We ran r2SCAN meta-GGA on Pt7Ni (space group Fm-3m) (remark: doubtful) and found that its volume is 14.9 Å³ per atom.
We ran PBE+U on Mn2NiWO6 (space group R3) and found that its largest spin moment on one atom is 4.600 μB.